Calculated properties

## MnAlSi (space group I4mm)
PET-OMat-S (machine-learned potential) results
bulk modulus B: 179 GPa